Simulation summary

- NiAl in #221, interstitial oxygen, another low-energy site, O with 2 Al and 4 Ni neighbors, 1.43 Å from the nearest ideal Al lattice position: r²SCAN shortest O-Al distance 1.73 Å, shortest O-Ni distance 2.18 Å
- Al in #225, Mg-O pair (Mg on Al's site and interstitial O), 108-site cell, d_pair = 4.39 Å, 1 host neighbor in common, CN(O–Al) = 4: r²SCAN shortest O-Al distance 1.87 Å
- Ru2Al3 in I4/mmm, O trapped at a vacancy of Al, the lowest of the inequivalent Al sites, O next to 4 Al and 1 Ru, one Ru atom moved from its own site to a site of Al: r²SCAN shortest O-Al distance 1.80 Å, shortest O-Ru distance 2.26 Å, distance of O from the nearest ideal Ru site (a vacated one) 1.34 Å
- O_i at the asymmetric 31° (-5 -3 4)/(-3 2 1) GB in θ-CuAl2, site ranked 3 of 88 by stability with a machine-learned interatomic potential (1 = most stable), 0.91 solute atoms/nm²: r²SCAN shortest O-Al distance 1.84 Å, Voronoi volume of the O solute 10.8 Å³
- Al3Sc in #221, O trapped at a vacancy of Al, O coordination: 3 Al + 2 Sc: r²SCAN shortest O-Al distance 1.92 Å, shortest O-Sc distance 2.17 Å, distance of O from the nearest ideal Al site (an occupied one) 1.87 Å, distance of O from the nearest vacated Al site 2.2 Å
- the D022 Al3Ti(112) / 2.4 O atoms per nm² / D022 Al3Ti(112) junction, listed from the bottom up, close-packed rows parallel, the two leads aligned: r²SCAN (remark: an idealized interface) shortest O-Al distance 1.79 Å, shortest O-Ti distance 1.96 Å
- O at the asymmetric 52.2° grain boundary (3 -4 0)/(2 -11 10) (Σ75) in CsCl-type RuAl, lowest arrangement found, 4.5 solute atoms per nm²: r²SCAN (remark: the solute changed the boundary's structure; a lower structure may exist; without spin, though a magnetic state lies lower) shortest O-Al distance 1.76 Å, mean Bader charge of the O solute atoms -1.74 e, mean Voronoi volume of the O solute atoms 12.0 Å³